Crystal & Symmetry & System & Method & Remark & Result \\
\hline
amorphous InGaZnO4 of low density (5.24 g/cm³) & - & Ga atom (neighbours O at 1.84, 1.86 and 1.96 Å; H at 1.57 Å; nearest metal In at 2.76 Å; 1.57 Å from the defect) at interstitial H (charge -1; as H on metal; nearest metals Ga at 1.6 Å, Ga at 2.5 Å, In at 2.7 Å, Ga at 3.2 Å and Ga at 3.8 Å) & LAK ΔSCF on r2SCAN geometries & not checked against measurements; a learned potential made the glass; usually not the lowest form at this charge; without the cell's charged background, about 0.2 eV higher per unit of positive charge & E$_B$(Ga 2p) − ⟨E$_B$(Ga 2p, defect-free film)⟩ -0.11 eV \\
amorphous Ga2O3 & - & Ga atom (with a share of the trapped electrons; neighbours O at 1.89, 1.91 and 1.93 Å; nearest metal Ga at 2.37 Å; 3.17 Å from the defect) at interstitial H (charge -1; as a hydroxyl; nearest metals Ga at 2.4 Å, Ga at 2.7 Å, Ga at 2.8 Å, Ga at 2.9 Å and Ga at 3.1 Å) & r2SCAN ΔSCF & not checked against measurements; a learned potential made the glass; metals trap two of the electrons, and in HSE06 such forms are almost never as stable as charge +1; without the cell's charged background, about 0.2 eV higher per unit of positive charge & E$_B$(Ga 2p) − ⟨E$_B$(Ga 2p, defect-free film)⟩ -0.63 eV \\
SiO$_2$ on polar-face GaN & - & Ga atom (bonded to 3 O at 1.78 to 1.92 Å and 1 N at 1.97 Å; 2.5 Å from the defect's centre; 1.2 Å into the amorphous SiO2 from the interface at the N face (000-1) of GaN) at interstitial H (charge +1; 3.6 Å into the amorphous SiO2 from the interface at the N face (000-1) of GaN) in a stack & r2SCAN ΔSCF on HSE06 geometries & atoms' shifts narrowly missed their lab check; one small model of the interface; includes this model's interface dipole & Ga 2p CLS vs. the mean BE in the defect-free GaN interior 1.06 eV \\
a-Ga-Zn-O (cation ratio Ga:Zn = 1:2) & - & Ga atom (with a share of the trapped electrons; neighbours O at 1.83, 1.90 and 1.91 Å; nearest metal Ga at 2.46 Å; 1.74 Å from the defect) at an O vacancy holding one H (charge -1; as H on metal; the missing O was bonded to 2 Ga and 1 Zn; nearest metals Ga at 1.6 Å, Ga at 1.7 Å, Zn at 2.1 Å, Zn at 2.6 Å and Zn at 3.5 Å) & r2SCAN ΔSCF & not checked against measurements; a learned potential made the glass; metals trap two of the electrons, and in HSE06 such forms are almost never as stable as charge +1; without the cell's charged background, about 0.2 eV higher per unit of positive charge & E$_B$(Ga 2p) − ⟨E$_B$(Ga 2p, defect-free film)⟩ -0.62 eV \\
zincblende GaP & - & O at the P position, charge +1, atom: Ga with 3 P at 2.30 Å, 3.1 Å from the defect & PBEsol ΔSCF on r2SCAN geometries & such values missed their lab check, which had only other elements & E$_B$(Ga 2p) − E$_B$(Ga 2p, perfect crystal) 0.81 eV \\
non-crystalline Al$_2$O$_3$ on the ($\bar{2}$01) plane of beta-phase Ga$_2$O$_3$ & - & Ga atom (bonded to 4 O at 1.77 to 2.08 Å; 5.0 Å from the defect's centre; 0.2 Å into the β-Ga2O3 from the interface) at an O vacancy with added H (charge +3; 4.6 Å into the β-Ga2O3 from the interface) in a stack & HSE06 ΔSCF & atoms' shifts narrowly missed their lab check; one small model of the interface; the glass has partly ordered; includes a wider rearrangement of the stack; atoms move off their sites; the passivant doesn't stay bonded at the defect & core-level Ga 2p binding-energy shift (relative to the mean line inside the β-Ga2O3 without the defect) 1.07 eV \\
non-crystalline In–Ga–Zn oxide with [In]:[Ga]:[Zn] = 2:1:1 & - & Ga atom (neighbours O at 1.88, 1.89, 1.99 and 2.23 Å; H at 1.64 Å; nearest metal Zn at 2.93 Å; 1.64 Å from the defect) at an O vacancy holding one H (charge -1; as H on metal; the missing O was bonded to 1 In, 1 Ga and 1 Zn; nearest metals In at 2.2 Å, In at 2.6 Å, Ga at 3.3 Å, Zn at 3.6 Å and Ga at 3.8 Å) & LAK ΔSCF on r2SCAN geometries & not checked against measurements; a learned potential made the glass; it may ionize in a larger cell; metals trap two of the electrons, and in HSE06 such forms are almost never as stable as charge +1; includes a lasting rearrangement of the glass; without the cell's charged background, about 0.2 eV higher per unit of positive charge & E$_B$(Ga 2p) − ⟨E$_B$(Ga 2p, defect-free film)⟩ -0.45 eV \\
amorphous Al$_2$O$_3$/amorphous In$_3$GaZn$_2$O$_8$ heterostructure & - & Ga atom (bonded to 4 O at 1.81 to 1.90 Å; 2.5 Å from the defect's centre; 3.3 Å into the amorphous In3GaZn2O8 from the interface) at an O vacancy (charge +2; 2.8 Å into the amorphous In3GaZn2O8 from the interface) in a stack & HSE06 ΔSCF & atoms' shifts narrowly missed their lab check; one small model of the interface; includes a wider rearrangement of the stack; atoms move off their sites & Ga 2p core-level shift relative to the same atom in the defect-free structure -0.09 eV \\
amorphous In-Ga-Zn oxide (In:Ga:Zn = 4:2:3) & - & Ga atom (with a share of the trapped electrons; neighbours O at 1.86, 1.89 and 1.90 Å; nearest metal In at 2.69 Å; 1.5 Å from the defect) at an O vacancy (charge 0; the missing O was bonded to 1 In, 1 Ga and 1 Zn; nearest metals Ga at 1.5 Å, In at 1.7 Å, Zn at 2.3 Å, In at 3.2 Å and Zn at 3.4 Å) & r2SCAN ΔSCF & not checked against measurements; a learned potential made the glass & E$_B$(Ga 2p) − ⟨E$_B$(Ga 2p, defect-free film)⟩ -0.05 eV \\
wurtzite GaN & P63mc & Ge on N's site, charge -1, atom: Ga with 3 N at 1.96 Å and 1 Ge at 2.21 Å, 2.2 Å from the defect & HSE06 ΔSCF on r2SCAN geometries & such values missed their lab check, which had only other elements & E$_B$(Ga 2p) − E$_B$(Ga 2p, perfect crystal) -0.99 eV \\
non-crystalline In–Ga–Zn oxide with [In]:[Ga]:[Zn] = 5:1:6 & - & Ga atom (with a share of the trapped electrons; neighbours O at 1.82, 1.91, 2.02 and 2.03 Å; nearest metal In at 2.85 Å; 1.67 Å from the defect) at an O vacancy (charge 0; the missing O was bonded to 1 In, 1 Ga and 2 Zn; nearest metals Ga at 1.7 Å, In at 1.8 Å, Zn at 1.9 Å, Zn at 2.8 Å and Zn at 2.9 Å) & HSE06 ΔSCF on r2SCAN geometries & not checked against measurements; a learned potential made the glass & E$_B$(Ga 2p) − ⟨E$_B$(Ga 2p, defect-free film)⟩ -0.41 eV \\
a-In-Ga-O (cation ratio In:Ga = 1:5) & - & nearest metal to an H on metal at an O vacancy holding one H (charge -1; with two electrons trapped on metals) & LAK ΔSCF on r2SCAN geometries & not checked against measurements; a learned potential made the glass; without the cell's charged background, about 0.2 eV higher per unit of positive charge; some sites include a lasting rearrangement of the glass; most sites are probably less stable than at charge +1 & avg. ΔBE(Ga 2p) (6 Ga sites, vs. mean Ga BE of the defect-free film) -0.14 eV; Ga 2p BE shift vs. the defect-free film's Ga mean (lowest of 6 Ga sites) -0.37 eV; highest gallium 2p binding-energy shift among the 6 sites occupied by gallium, with that element's mean in the defect-free film taken as zero 0.16 eV \\
amorphous Al2O3 on amorphous InGaZnO4 & - & Ga atom (bonded to 1 N at 1.89 Å and 4 O at 1.91 to 2.15 Å; bonded to the added N; 1.0 Å into the amorphous InGaZnO4 from the interface) at an O vacancy with added N (charge -1; 0.1 Å into the amorphous InGaZnO4 from the interface) in a stack & PBEsol ΔSCF on HSE06 geometries & atoms' shifts narrowly missed their lab check; one small model of the interface; includes a wider rearrangement of the stack & Ga 2p core-level shift relative to the same atom in the defect-free structure -0.54 eV; initial-state term of ΔE$_B$(Ga 2p) relative to the same atom in the defect-free model -0.34 eV; ΔE$_B$^final(Ga 2p), screening term only, vs. the same atom without the defect -0.20 eV \\
non-crystalline In–Ga–Zn oxide with [In]:[Ga]:[Zn] = 1:3:2 & - & Ga atom (with a share of the trapped electrons; neighbours O at 1.87, 1.91 and 1.97 Å; nearest metal Ga at 2.54 Å; 3.46 Å from the defect) at interstitial H (charge -1; as a hydroxyl; nearest metals Ga at 2.4 Å, In at 2.7 Å, In at 2.8 Å, Ga at 3.1 Å and Zn at 3.4 Å) & r2SCAN ΔSCF & not checked against measurements; a learned potential made the glass; metals trap two of the electrons, and in HSE06 such forms are almost never as stable as charge +1; without the cell's charged background, about 0.2 eV higher per unit of positive charge & E$_B$(Ga 2p) − ⟨E$_B$(Ga 2p, defect-free film)⟩ -0.16 eV \\
amorphous Ga-Zn oxide (Ga:Zn = 5:1) & - & Ga atom (with a share of the trapped electrons; neighbours O at 1.90, 1.92 and 1.99 Å; nearest metal Ga at 2.48 Å; 3.2 Å from the defect) at interstitial H (charge -1; as a hydroxyl; nearest metals Ga at 2.6 Å, Zn at 2.7 Å, Ga at 3.1 Å, Ga at 3.2 Å and Ga at 3.3 Å) & HSE06 ΔSCF on r2SCAN geometries & not checked against measurements; a learned potential made the glass; metals trap two of the electrons, and in HSE06 such forms are almost never as stable as charge +1; includes a lasting rearrangement of the glass; without the cell's charged background, about 0.2 eV higher per unit of positive charge & E$_B$(Ga 2p) − ⟨E$_B$(Ga 2p, defect-free film)⟩ -0.31 eV \\
a-Ga-Zn-O (cation ratio Ga:Zn = 1:1) & - & metal with a share of the trapped electrons at interstitial H (charge -1; with two electrons trapped on metals) & LAK ΔSCF on r2SCAN geometries & not checked against measurements; a learned potential made the glass; without the cell's charged background, about 0.2 eV higher per unit of positive charge; some sites may ionize in a larger cell; most sites include a lasting rearrangement of the glass; most sites are probably less stable than at charge +1 & avg. ΔBE(Ga 2p) (6 Ga sites, vs. mean Ga BE of the defect-free film) -0.43 eV; Ga 2p BE shift vs. the defect-free film's Ga mean (lowest of 6 Ga sites) -0.96 eV; highest gallium 2p binding-energy shift among the 6 sites occupied by gallium, with that element's mean in the defect-free film taken as zero -0.13 eV; avg. ΔBE(Zn 2p) (10 Zn sites, vs. mean Zn BE of the defect-free film) -0.24 eV; Zn 2p BE shift vs. the defect-free film's Zn mean (lowest of 10 Zn sites) -0.80 eV; highest zinc 2p binding-energy shift among the 10 sites occupied by zinc, with that element's mean in the defect-free film taken as zero 0.34 eV \\
cubic GaAs & - & vacancy on the As sublattice, charge -1, atom: Ga with 4 As at 2.44 to 2.47 Å, 4.8 Å from the defect & HSE06 ΔSCF on r2SCAN geometries & such values missed their lab check, which had only other elements; one k-point can split like atoms by about 0.3 eV & E$_B$(Ga 2p) − E$_B$(Ga 2p, perfect crystal) -0.32 eV \\
non-crystalline In–Ga–Zn oxide with [In]:[Ga]:[Zn] = 3:1:1 & - & Ga atom (neighbours O at 1.84, 1.86, 1.91, 1.99 and 2.13 Å; nearest metal Ga at 2.95 Å), pristine, quenched model 1 & LAK ΔSCF on r2SCAN geometries & not checked against measurements; a learned potential made the glass & E$_B$(Ga 2p) − ⟨E$_B$(Ga 2p, defect-free film)⟩ -0.19 eV \\
Al$_2$O$_3$ on (0001)-oriented Al$_{0.25}$Ga$_{0.75}$N & - & Ga atom (bonded to 2 N at 2.00 to 2.01 Å and 1 Al at 2.77 Å; 2.3 Å from the defect's centre; 0.5 Å into the Al0.25Ga0.75N from the interface at the Ga face (0001) of Al0.25Ga0.75N) at an N vacancy (charge +1; 1.5 Å into the Al0.25Ga0.75N from the interface at the Ga face (0001) of Al0.25Ga0.75N) in a stack & r2SCAN ΔSCF on HSE06 geometries & atoms' shifts narrowly missed their lab check; one small model of the interface; the glass has partly ordered; includes a wider rearrangement of the stack; atoms move off their sites & Ga 2p core-level shift relative to the same atom in the defect-free structure -0.27 eV \\
Al$_2$O$_3$ on (0001)-oriented GaN & - & Ga atom (bonded to 4 N at 1.94 to 1.95 Å; 6.1 Å into the GaN from the interface at the Ga face (0001) of GaN) in a stack & HSE06 ΔSCF & atoms' shifts narrowly missed their lab check; one small model of the interface; the glass has partly ordered & Ga 2p BE shift (reference: mean peak position inside the GaN) 0.00 eV \\
a-In-Ga-O (cation ratio In:Ga = 3:1) & - & Ga atom (neighbours O at 1.80, 1.86 and 1.87 Å; H at 1.62 Å; nearest metal In at 3.01 Å; 1.62 Å from the defect) at an O vacancy holding one H (charge +1; as H on metal; the missing O was bonded to 1 In and 2 Ga; nearest metals Ga at 1.7 Å, In at 2.2 Å, Ga at 2.4 Å, Ga at 2.7 Å and Ga at 3.5 Å) & LAK ΔSCF on r2SCAN geometries & not checked against measurements; a learned potential made the glass; without the cell's charged background, about 0.2 eV higher per unit of positive charge & E$_B$(Ga 2p) − ⟨E$_B$(Ga 2p, defect-free film)⟩ 0.05 eV \\
non-crystalline In–Ga–Zn oxide with [In]:[Ga]:[Zn] = 1:2:1 & - & Ga atom (with a share of the trapped electrons; neighbours O at 1.84, 1.90 and 1.92 Å; nearest metal In at 2.67 Å; 1.55 Å from the defect) at an O vacancy holding one H (charge -1; as H on metal; the missing O was bonded to 2 In and 1 Ga; nearest metals Ga at 1.6 Å, In at 1.9 Å, In at 2.3 Å, In at 3.2 Å and Zn at 3.3 Å) & LAK ΔSCF on r2SCAN geometries & not checked against measurements; a learned potential made the glass; metals trap two of the electrons, and in HSE06 such forms are almost never as stable as charge +1; without the cell's charged background, about 0.2 eV higher per unit of positive charge & E$_B$(Ga 2p) − ⟨E$_B$(Ga 2p, defect-free film)⟩ -0.40 eV \\